Calculated properties

According to RPBE, Cl diffusion in fcc Au (bulk) (remark: the same calculation in r2SCAN missed its lab check) has an energy barrier for migration of the pair formed by Cl on an Au site and an Au vacancy of 0.68 eV.
According to harmonic transition-state theory on RPBE//rev-vdW-DF2, AlH3(N(CH3)3)* → AlH3* + N(CH3)3* on Ru(0001) precovered with 5.9 Cl per nm² (supercell area of 1.02 nm²) (remark: the barrier may be too high, as the path starts above the reactants' lowest state; may be too fast, as any rise to the separated fragments isn't counted) has a log₁₀ of the forward rate constant k_f (s⁻¹) at 200 °C of -2.5, a log₁₀ of the forward rate constant k_f (s⁻¹) at 300 °C of 0.3, a log₁₀ of the forward rate constant k_f (s⁻¹) at 400 °C of 2.3 and a log₁₀ of the reaction probability per gas-surface collision at 300 °C, without blocking by the layer of -0.2.
According to PBEsol, the band of the Ge-H stretch of GeH bonded to three Ge (one mode per cell) at the reacting site after the step SiH2Cl2(g) → SiHCl2* + H* (at the two atoms of one dimer (bare Ge and bare Ge)) on bare Ge(001) slab with the (2×1) reconstruction (2.6 nm² surface cell) (remark: the product may have lower forms) has a ⟨d⟩ of the stretching bonds of 1.552 Å.
According to r2SCAN+rVV10, the band of the bend of OH bonded to two Hf (the highest in wavenumber of 5 such; one mode per cell) at the reacting site before the step O-H* + MoO2Cl2 → O-MoO2Cl* + HCl on amorphous HfO2 surface carrying 6.7 × 10¹⁴ OH/cm² (1.2 nm² surface cell) (remark: not checked against measurements; one small patch, and a learned potential made the glass) has a surface-normal component of the infrared intensity per cell of 13 km/mol.
According to ωB97M-V//ωB97X-D3(BJ), In(CH3)2(OH) + H2O → In(CH3)(OH)2 + CH4 (gas-phase protonolysis) has a molar reaction enthalpy Δ_rH at T = 298 K of -52.8 kJ/mol, a Δ_rG(100 °C, 1 bar) of -45.9 kJ/mol, a Δ_rG(200 °C, 1 bar) of -44.3 kJ/mol, a Δ_rG(300 °C, 1 bar) of -42.6 kJ/mol and a Δ_rG(400 °C, 1 bar) of -41.0 kJ/mol.
According to DLPNO-CCSD(T)/CBS//B3LYP-D4 plus ωB97M-V/SMD solvation, the aqueous cleavage of the Si-P bond of Si(OH)3-PH2 (a cluster model of phosphorus-doped silicon) by water (3 further explicit waters, in pure water, associative path) (remark: this method missed its lab check) has a ΔG of the reactant complex vs. separated reactants (25 °C) of 14.4 kJ/mol, a Gibbs free energy change at 25 °C from the separated reactants to transition state 1 (Si-O bond-forming step) of 58.4 kJ/mol, a Gibbs energy change from the separated reactants to the first intermediate (adduct) at 25 °C of 54.9 kJ/mol, a free energy of the second transition state (Si–P bond breaking and hydrogen transfer) with respect to the isolated reactants at 25 °C of 94.9 kJ/mol, a ΔG(separated reactants → Int2) at 25 °C, with the bond cleaved and a new substituent on the central atom of 67.3 kJ/mol and a free energy of the third activated complex (H transfer) relative to the sum of the individual reactant free energies at 25 °C of 75.7 kJ/mol.
At the HSE06-D3(BJ)//r2SCAN+rVV10 level, the reaction O-GaMe2* + MeNH2 → O-GaMe(NHMe)* + CH4 (co-reactant's ligand exchange; following O-H* + GaMe3 → O-GaMe2* + CH4; the grafted Ga is bonded to one O and one OH of the surface) on α-cristobalite SiO2(101) with 4.9 single silanols per nm² (1.63 nm² cell) (remark: not checked against measurements) shows an overall reaction energy ΔE (isolated reactants → isolated products) of -0.36 eV, an energy of reaction ΔE_r at the most favourable site studied (reactants and products both separated) of -0.76 eV, a ΔE_rxn from separated reactants to products still adsorbed on the surface of -0.50 eV and a ΔE for desorption of the volatile product of 0.14 eV.
According to LDA on r2SCAN+rVV10 geometries, a capacitor at V = 0 (film: wurtzite Al0.67Sc0.33N (0001), both electrodes: TiN (111) with Ti termination) (8 cation planes thick, ordered alloy with zigzag chains of the rarer cation, rock-salt TiN strained to fit the film, single domain, with Y in place of all the outermost cations at its top interface, polarized away from the top interface) (remark: not checked against measurements; the electrode is strained by up to 5.6%; carriers spilled into the film in r2SCAN+rVV10, so barriers and fields reflect a pinned band edge, not the interface) has a normal component of the electric field within the film (negative if directed against the polarisation) of 13.2 MV/cm.
According to harmonic transition-state theory on RPBE//rev-vdW-DF2, the reaction AlH(CH3)2* → AlH(CH3)* + CH3* on Al-terminated Al3Ti(110) precovered with 3.6 CH3CH(CH3)O per nm² (1.4 nm² cell) (remark: the layer rearranges into a higher form than its reference, and a lower one may exist; only an estimate, as no saddle converged; may be too fast, as any rise to the separated fragments isn't counted) has a lg(k_rev/s⁻¹) at 300 °C, site-normalised, unit coverages of 6.3.
At the RPBE//rev-vdW-DF2 level, the reaction MoH2Cp2* → MoH2(cyclo[CCHCHCHCH])(Cp)* + H* on Mo(321) precovered with 1.8 (Cp) per nm² (supercell area of 1.67 nm²) (remark: any barrier to entering the layer is left out) shows an E_TS relative to the gas-phase reactant of 0.52 eV.
According to ωB97X-D3(BJ), the reactant complex of the gas-phase abstraction Al(CH3CH(CH3)O)(CH3)2 + CF3 → Al(CH3CH(CH2)O)(CH3)2 + CHF3 (S = 1/2) has an entropy difference ΔS vs. free reactants (298 K, 1 bar) of -165.3 J/(mol K), a d(Al–C) of the additional bond between the reactants of 2.62 Å, an order of the additional aluminum-carbon bond between the two reacting species from Mayer analysis of 0.17, an overall charge on the first reactant's atoms by Hirshfeld (stockholder) partitioning of -0.15 e and a fragment spin population of reactant 1 of 0.15.
According to rev-vdW-DF2//r2SCAN+rVV10, the reaction Zn(NMe3)2* + 2 F* → Zn vacancy + ZnF2(NMe3)2(g) at a top Zn atom (originally bonded to 5 F) on ZnF2 (110) (1.65 nm² supercell) (remark: not checked against measurements; a state may be metastable) has an energy change on desorption of the etch product of 2.56 eV.
According to PBEsol on HSE06 geometries, an In–Fe defect pair (In_Ga–Fe_Ga) in wurtzite gallium mononitride (P63mc, #186) (charge 0, spin 5/2, about Cs symmetry, nucleus: Ga with 4 N at 1.94 to 1.95 Å, 3.24 Å from the atom with the most spin, mean of 2 alike) has a ⁶⁹Ga quadrupolar coupling constant C_Q of -3.97 MHz and a net unpaired spin inside the atomic Voronoi polyhedron of 0.014 electrons.
At the r2SCAN + T-matrix level, Au incorporated on the Zn sublattice (Au_Zn) in zincite (zinc monoxide) (q = -1, with off-site relaxation of the gold atom) (remark: not checked against measurements; the defect's scattering is probably a little low; a charged defect's resonance can depend on the cell's size) shows a f_res,min from the phonon scattering phase shifts, sharp or broad resonance of 1.5 THz.
At the HSE06 on r2SCAN geometries level, an O atom (bonded to 4 In; 3.86 Å from the defect) at interstitial H (charge -1; as a hydroxyl; nearest metals In at 2.5 Å, In at 2.5 Å, In at 2.6 Å, In at 2.8 Å and In at 3.2 Å) in amorphous In-Ga oxide (In:Ga = 3:1) (remark: such values missed their lab check; a learned potential made the glass; metals trap two of the electrons, and in HSE06 such forms are almost never as stable as charge +1; includes a lasting rearrangement of the glass) shows a ¹⁷O quadrupolar coupling constant C_Q of 1.44 MHz.
According to harmonic transition-state theory on r2SCAN+rVV10//rev-vdW-DF2, *Ir(CH2CHCH2)3 → *Ir(CH2CHCH2)2 + *CH2CHCH2 on Ir(111) (CH2CHCH2 precoverage 1.9 nm⁻²) (supercell area of 1.61 nm²) (remark: the same calculation in rev-vdW-DF2 missed its lab check on clean surfaces' barriers; any barrier to entering the layer is left out; may be too fast, as any rise to the separated fragments isn't counted) has a log₁₀ of the reaction probability per gas-surface collision at 300 °C, without blocking by the layer of 0.0.
At the PBE0-D3(BJ) on r2SCAN+rVV10 geometries level, one Ar atom in a-TiSi2O6 (remark: not checked against measurements; a learned potential made the glass; in some cells counted from a lower form of the glass) shows a median of E_TS − E_min for diffusion over 5 cells (TS: highest point of the easiest path through the glass, min: lowest-energy site) of 1.64 eV.
According to PBEsol on r2SCAN geometries, the W knock-on in tungsten(IV) selenide (WSe2) (2H phase, Se coordination 6, 150 atoms, 0 K, r2SCAN+rVV10 a and c, recoil ~3° from the direction of one bond, toward the neighbour, 3° from the nearest bond, polar angle 131° from c, impact parameter 0.1 Å relative to the Se atom 2.5 Å ahead, one trajectory, recoil energy 17.2 eV) (remark: not checked against measurements) has a trajectory's peak potential energy above that of the defect-free crystal of 14.23 eV.
At the r2SCAN level, diffusion of the Cl_O-V_O complex in bixbyite yttrium sesquioxide (path: the lowest for long-range travel, charge +1) (remark: a change of spin could lower the barrier; not checked against measurements) shows a migration energy barrier of 2.09 eV.
At the PBEsol on r2SCAN geometries level, ordinary-density a-SiO2 from a bond-switching model, with one extra Co atom (midgap Fermi level) (remark: not checked against measurements; the glass is a bond-switching model) shows a most stable charge state of 1 e.
According to HSE06 ΔSCF on r2SCAN geometries, a vacancy–Na defect pair (V_Te–Na_Cd) in zinc blende cadmium(II) telluride (charge +1, atom: Cd with 3 Te at 2.76 Å, 3.6 Å from the defect) (remark: such values missed their lab check, which had only other elements) has a ΔBE(Cd 3d) vs. defect-free bulk of 0.80 eV.
According to ωB97M-V//ωB97X-D3(BJ), the gas-phase dissociation CrCp(CO)2(NO)⁻ → CrCp(CO)(NO)⁻ + CO (remark: not checked against measurements; the double hybrid and the other functionals disagree; spin-contaminated) has a dissociation energy (T = 0 K) of 0.90 eV.
According to HSE06-D3(BJ), the band of the skeletal bend at N bonded to two C and Mg (mixed with the Mg-N stretch of N bonded to two C and Mg; rock of CH3 bonded to N; one mode per cell) at the reacting site after the step SiMe3(NMe2) → SiMe3* + NMe2* on clean MgO(100) (1.4 nm² surface cell) (remark: such values missed their lab check in r2SCAN+rVV10; the product may have lower forms) has a wave number (harmonic) of 489 cm-1.
At the LDA + Landauer transport level, Mn substituting for Ti at the (113) twin boundary in C54 TiSi2 (2.79 solute atoms per nm², with a the shortest axis and c the longest) (remark: the same calculation in r2SCAN missed its lab check on pure metals' clean boundaries; what a magnetic solute adds depends strongly on the functional; the functionals differ on the solute's moment; may not be converged; its magnetic state is unsure) shows a RA of the spin-up channel alone of 4.25 fΩ m² and a spin-down specific resistance of 4.25 fΩ m².